[r2SCAN] RuSi (Pm-3m), in biaxial tension in (100), equal strains in the plane, free along its normal (remark: past the first instability in r2SCAN): length of the most stretched Ru–Ru bond at 8% biaxial strain = 3.146 Å, length of the most stretched Ru–Ru bond at 10% biaxial strain = 3.204 Å, length of the most stretched Ru–Ru bond at 12% biaxial strain = 3.263 Å, length of the most stretched Ru–Ru bond at 14% biaxial strain = 3.321 Å, length of the most stretched Ru–Ru bond at 16% biaxial strain = 3.379 Å
[r²SCAN with half a core hole] amorphous oxide with a metal composition of In:Ga:Zn = 1:3:2, O atom (neighbours Ga at 1.91 Å (which has 4 O), Ga at 1.94 Å (5 O), Zn at 2.01 Å (4 O)), defect-free, melt-quenched sample 8, broadened by 1 eV, energy scale aligned to the experimental peak of ZnO (remark: such values missed their lab check; a learned potential made the glass): O K-edge absorption onset at a cross section of 0.25 Mb = 532.32 eV, intensity-weighted mean energy of the O K-edge absorption (528–548 eV) = 538.75 eV, X-ray absorption peak energy E_p (O K edge, 1st of 4 peaks) = 534.5 eV, photon energy of O K-edge absorption peak 2 of 4 = 538.4 eV, position of the 3rd of 4 oxygen K-edge X-ray absorption peaks = 540.6 eV, photon energy of the 4th of 4 absorption maxima at the oxygen K edge = 544.4 eV
[RPBE//r²SCAN+rVV10] clean (11-20) face of InN, reaction Be (adatom) + In (top layer) → Be (top layer) + In (adatom) (an adatom's exchange into the top layer), surface cell area 1.40 nm² (remark: not checked against measurements): kinetic barrier, largest minimum-to-TS energy rise = 0.44 eV
[r2SCAN] rocksalt MgO, (Al_Mg–B_Mg) defect complex, charge +2, Cs symmetry, local vibrational mode: the highest of 4: fractional contribution of the defect's boron atom to the kinetic energy of the mode = 0.74, proportion of the vibrational mode's kinetic energy carried by an O neighbour 1.41 Å away from the B of the defect (greater share of 2 such neighbours) = 0.12, KE(O)/KE(mode) for O at 1.41 Å from defect B (lower ratio of 2 such atoms) = 0.11, angle between ⟨110⟩ and the displacement of the defect B atom = 2 deg
[r²SCAN+rVV10] shorted thin-film capacitor of wurtzite-structured Zn0.67Mg0.33O(0001) with Rh-terminated RhAl(001) as top and bottom electrodes, 8 cation layers, chemically ordered alloy with zigzag chains of the minority cation, CsCl-structured RhAl strained to fit the film, sharp single-domain model, layers numbered in the direction of the polarization (remark: not checked against measurements; the electrode is strained by up to 5.8%): layer-averaged cation Bader charge (cation layer 1) = 1.41 e, layer-averaged cation Bader charge (cation layer 2) = 1.41 e, layer-averaged cation Bader charge (cation layer 3) = 1.41 e, layer-averaged cation Bader charge (cation layer 4) = 1.41 e, layer-averaged cation Bader charge (cation layer 5) = 1.41 e, layer-averaged cation Bader charge (cation layer 6) = 1.41 e
[r²SCAN+rVV10 on rescaled rev-vdW-DF2 geometries] Al/Ni-terminated NiAl(110) with F in a subsurface interstitial position, F coverage 5.7 atoms/nm² (4 per cell), most weakly bound atom at its most stable subsurface site within 2.15 Å of the surface, the rest staying adsorbed (remark: the same calculation in rev-vdW-DF2 missed its lab check on pure metals): energy difference ΔE with respect to F at the surface adsorption site = 1.89 eV
[DD-PBE0 on HSE06 geometries] monoclinic ZrO2 (P21/c), Hf on Zr's site next to N on O's site, charge +2, spin 1/2, on the O site with 3 Zr at a mean 2.09 Å, about C1 symmetry, nucleus: Zr with 7 O at 2.07 to 2.31 Å, 3.15 Å from the atom with the most spin: ⁹¹Zr quadrupole coupling constant C_Q = -44.7 MHz, spin-up minus spin-down electron count in the atom's Voronoi cell = 0.007 electrons
[PBEsol ΔSCF on r²SCAN+rVV10 geometries] Cu(100) (clean surface), Cl atom (in Cl5Si2; bonded to Si; Cl-Si 2.08 Å) of reacted Si2Cl6 (split into Cl5Si2 (on Cu) and Cl (on Cu)), adsorbed at a surface density of 0.99 × 10¹⁴ per cm² (remark: its lab check passed, but had no case like this; other products may be lower): Cl 2p3/2 binding energy (referenced to the Fermi level, calibrated to one measured line) = 199.71 eV
[HSE06] monoclinic HfO2, (C_O–Y_Hf) defect complex, ground-state structure at each charge state q (remark: it may have changed its form; not checked against measurements): formation energy at -2% (001) biaxial strain relative to the unstrained crystal, charge state +3, Fermi level at the valence band maximum = 238 meV
[HSE06] 2H-decorated Si vacancy near the HfO2/Si(001) interface, top interface HfO2/Si(001), no. 1, 3.1 Å on the Si side (remark: one site in one model; includes a wider rearrangement of the stack; its rebonding leaves an atom further out short of a bond; not checked against measurements): binding energy vs. 2 free H atoms (bound if > 0), Fermi energy at the centre of the Si gap = 5.45 eV
[HSE06 on r²SCAN geometries] amorphous oxide with a metal composition of In:Ga:Zn = 1:1:2, O atom (bonded to 1 In, 1 Ga and 1 Zn; 2.74 Å from the defect) at an O vacancy holding two H (charge 0; as two H on metals; the missing O was bonded to 1 Ga and 2 Zn; nearest metals Ga at 1.9 Å, Zn at 1.9 Å, Zn at 2.1 Å, Zn at 3.1 Å and Ga at 3.3 Å) (remark: such values missed their lab check; a learned potential made the glass): ¹⁷O quadrupole coupling constant (C_Q) = 5.85 MHz
[HSE06 on r²SCAN+rVV10 geometries] t-Hf0.5Zr0.5O2:Sr (P42/nmc) with 3.12% Sr on the cation sublattice and 1.56% charge-compensating V_O on the O sublattice, epitaxially strained to the (111) plane of the polar phase at +3% biaxial strain, in its own lowest-energy orientation, single Zr16Hf15SrO63 SQS (remark: not checked against measurements; the tetragonal cell is distorted, and is tetragonal only on average): HOMO offset relative to the polar Pca2_1 film, with levels aligned at the anions = -0.03 eV, CBM position referenced to the CBM of the polar Pca21 film, using anion alignment = 0.36 eV
[r²SCAN with semicore states] amorphous Ga-Zn oxide (Ga:Zn = 2:1), Ga atom (bonded to 4 O at 1.82 to 1.87 Å), defect-free, quenched sample 8 (remark: such values missed their lab check; a learned potential made the glass): gallium-71 quadrupolar coupling C_Q = -15.9 MHz
[HSE06] an O vacancy with added S near the interface of monoclinic HfO2(001) on amorphous SiO2, 0.7 Å into the monoclinic HfO2 from interface 1 (remark: one site in one model): total spin moment in charge state +2 = 0.00 Bohr magnetons, shortest interatomic distance from the S atom to a bonded neighbour, O, charge state +2 = 1.649 Å, IAO-based partial atomic charge on S at total charge +2 = 0.16 e
[r²SCAN+rVV10] a shorted capacitor of polar (Pca21) Hf0.5Zr0.5O2 (001) between Au(110) electrodes, 8 cation planes thick, ordered alloy, fcc Au strained to fit the film, abrupt single-domain model, polarization counted from cubic fluorite, at the interface that the polarization points toward (remark: not checked against measurements; the electrode is strained by up to 6.0%; an electrode reconstructed): N_contacts/A for Zr(film)–Au(electrode) = 11.4 per nm², d_min(Zr_film–Au_electrode) = 2.89 Å, interatomic distance averaged over Zr(film)···Au(electrode) contacts = 3.23 Å, N_contacts/A for Hf(film)–Au(electrode) = 11.4 per nm², d_min(Hf_film–Au_electrode) = 2.92 Å, interatomic distance averaged over Hf(film)···Au(electrode) contacts = 3.24 Å
[rev-vdW-DF2] HCHO* dissociation to CH2* + O* on the HfN(100) surface exposing both Hf and N: C-O separation at the saddle point for the dissociating bond = 2.14 Å, magnitude of the TS imaginary frequency with the slab atoms held fixed = 344 1/cm, transition-state net Bader charge of the adsorbate = -1.44 e, zero-point energy contribution to the forward activation barrier = -0.07 eV
[B2GP-PLYP-D3(BJ)//ωB97X-D3(BJ)] gas-phase electron-impact dissociative ionization of Mo(CO)5·THF to Mo(CO)5⁺ + neutral THF, with 2 electrons outgoing, thf: tetrahydrofuran (remark: not checked against measurements): thermodynamic energy threshold E_thr at 0 K = 9.66 eV
[HSE06 ΔSCF on r²SCAN geometries] amorphous oxide of In and Ga in the atomic ratio 1:2, In atom (neighbours O at 2.07, 2.09, 2.15, 2.20 and 2.23 Å; nearest metal Ga at 3.18 Å), sample 4, generated by quenching, no defect introduced (remark: not checked against measurements; a learned potential made the glass): In 3d XPS binding energy shift vs. the mean over In atoms in the defect-free film = 0.01 eV
[PBEsol on r²SCAN geometries] OsAl (Pm-3m), Ga migration by the vacancy mechanism, on Al's site, paired with a vacancy of Al (remark: not checked against measurements; in the lowest pair an atom of Os has filled the Al vacancy and left its own site empty): impurity–vacancy binding energy (positive if attractive) = 0.18 eV
[HSE06] 4H-SiC (P63mc), (Al_Si–F_C) defect complex, 4H polytype, charge +1, spin 1/2, on the hexagonal site of Si and the quasi-cubic site of C, about Cs symmetry, nucleus: Si with 4 C at 1.87 to 1.91 Å, 2.89 Å from the atom with the most spin, mean of 2 alike (remark: this charge is never the stable one): spin-up minus spin-down electron count in the atom's Voronoi cell = 0.015 electrons, atomic s spin population ρ_s (PAW sphere) = 0.003 electrons, N_p↑ − N_p↓ in the atom's PAW sphere = 0.002 electrons, atomic d spin population ρ_d (PAW sphere) = 0.003 electrons
[rev-vdW-DF2] Mo(110) (clean), band of the C-C stretch of CH bonded to two C and Ru (mixed with the bend of CH bonded to two C and Ru; the higher in wavenumber of 2 such; 2 modes per cell) at the reacting site after the step RuCp2 → Ru(C5H5)* + C5H5*, 1.1 nm² supercell (remark: the product may have lower forms): mean internuclear distance r of the bonds taking part in the stretch = 1.429 Å
[RPBE at r²SCAN's lattice] beta-Ga2O3 (C2/m), Be on Ga's site next to Cl on O's site, charge +2, at a 4-fold site of Ga and a 3-fold site of O, C1 symmetry (remark: the ground state's spin is unsure): average Be–O bond length over 3 bonds to the defect Be = 1.589 Å, Cl-O bond distance at the defect site = 1.703 Å
[r²SCAN ΔSCF] zincblende GaAs (F-43m), (Cu_Ga–Li_i) defect complex, charge -1, atom: As with 1 Cu at 2.42 Å, 3 Ga at 2.43 to 2.46 Å and 1 Li at 2.69 Å, 2.4 Å from the defect (remark: such values missed their lab check; one k-point can split like atoms by about 0.3 eV): As 3d core-level shift relative to the perfect crystal = -0.55 eV, As 3d BE shift due to initial-state effects, relative to the perfect lattice = -0.55 eV, core-hole screening component of the arsenic 3d XPS chemical shift vs. the defect-free crystal = 0.00 eV
[r²SCAN+rVV10] OH-terminated α-cristobalite SiO2(101) with 4.9 single Si-OH groups per nm², band of the bend of OH bonded to Hf and Si (mixed with the Si-O stretch of OH bonded to Si; one mode per cell) at the reacting site before the step O-Hf(OMe)3* + H2S → O-Hf(OMe)2(SH)* + MeOH (earlier: Hf(OMe)4 monomer binds at O-H and loses OMe as MeOH), 1.6 nm² supercell (remark: such values missed their lab check in r2SCAN+rVV10): harmonic frequency = 969 1/cm
[rev-vdW-DF2] the reaction Ir(MeCp)(cod)* → Ir(cyclo[C(CH2)CHCHCHCH])(cod)* + H* on Ir(111) precovered with 5.6 NH per nm², 1.61 nm² cell, cod: 1,5-cyclooctadiene (remark: this method missed its lab check on clean surfaces' barriers; the layer has a lower arrangement that the search missed; the barrier may be too high, as the path starts above the reactants' lowest state; the search may have missed a lower arrangement of the layer): forward barrier E_a,fwd, referenced to the adsorbed reactant = 1.26 eV
[r²SCAN+rVV10] (001)-(2×1) surface of Ge, clean away from the reaction site, reaction BCl* → B* + Cl* (decomposition of an adsorbed fragment; the group's Cl moves to a surface Ge atom that is two bonds from its site) bridging the two atoms of one dimer (Ge and Ge), surface cell area 2.56 nm² (remark: this method missed its lab check on barriers): activation barrier = 1.27 eV, reverse barrier = 1.05 eV
[r²SCAN-D4/SMD//B3LYP-D4] the aqueous oxidation of the Ge-Si bond of Ge(OH)2-Si on an edge of a ten-atom cage cut from silicon and capped with H, as on a (100) face, with Si elsewhere (a cluster model of SiGe) by HO2⁻, 3 further explicit waters, etchant at 1 mol/L, multistep oxidation (remark: this method missed its lab check): relative Gibbs energy of the pre-reactive complex (25 °C, separated reactants as zero) = -8.1 kJ/mol, G_rel of the 1st TS (forming Si–O bond, 25 °C, zero at separated reactants) = 20.6 kJ/mol, free energy ΔG_int at 25 °C of the reaction intermediate prior to bond scission relative to the free reactants = -10.0 kJ/mol, Gibbs energy of the second transition state relative to the separated reactants (Ge-O forms, Ge-Si breaks and O-O breaks, 25 °C) = -7.7 kJ/mol, free energy of the product complex with respect to the isolated reactants at 25 °C = -424.6 kJ/mol
[HSE06-D3(BJ)//r²SCAN+rVV10] H-Si(111) surface, reaction SnCl2(g) + H* → SnHCl2* (insertion in a surface bond) at a surface Si atom, 1.15 nm² surface cell (remark: its k-points omit Γ, so the gap may be too wide): calculated band gap of the thin slab before the reaction step (surface states included) = 1.68 eV, position of the slab's highest filled level on the vacuum scale prior to the reaction step = -5.24 eV, slab LUMO energy relative to vacuum before the reaction step = -3.56 eV, calculated band gap of the thin slab at the transition state (surface states included) = 1.62 eV, calculated E_LUMO − E_HOMO of the thin slab with the products on the surface (surface states counted) = 1.68 eV
[binary-encounter-Bethe (BEB) theory on G0W0 levels//ωB97X-D3(BJ)] gaseous CoCl2Br, name: bromodichlorocobalt (remark: not checked against measurements): maximum total electron-impact ionization cross section = 13.5 Å², electron energy at the ionization cross section maximum = 74 eV
[r2SCAN] Y/P co-substituted Pca2₁ Hf0.5Zr0.5O2 (Y on 6.25% of cation sites, P on 6.25% of cation sites), zero stress, single Hf14Zr14Y2P2O64 SQS, single domain, axis 1 ∥ long axis, axis 3 ∥ P (fluorite reference) (remark: not checked against measurements): C44 = 77 GPa, C55 = 61 GPa, C66 = 94 GPa
[HSE06 on r²SCAN geometries] AlAs (F-43m), substitutional As on the Al site at the Al-core 30° Shockley partial, Burgers vector 1/6⟨112⟩, line along ⟨110⟩, glide plane (111), core structure: glide set, with its core atoms paired along the line, one defect per 16.1 Å of line (remark: the same calculation in r2SCAN missed its lab check in Si): E_b to the dislocation (q = 0, E_b > 0 attractive) = 1.34 eV
[RPBE on rescaled r²SCAN geometries] added argon atom in amorphous Ta36Si14N50, avg. over cells, w/o ZPE (remark: not checked against measurements; one hop may have a higher saddle; the glass itself settled at a site, which makes this unsure; the chain of hops may not join up in DFT; leaves out a cell with no converged saddle; for H in metallic glasses such barriers are mostly above the measured ones; a learned potential made the glass): activation energy of the diffusion coefficient = 4.53 eV